Computed values

With GFN1-xTB (tight binding), we obtain for LiAg3Cl2Br2 (P4mm) a conduction-band effective mass of 0.66 m_e.
With GGA-PBE, we obtain for NiCuAl2 (P4/mmm) (+2% (001) biaxial strain, out-of-plane dimension fixed) a lowest optical phonon frequency at Γ (imaginary shown as negative) of 132.2 cm⁻¹.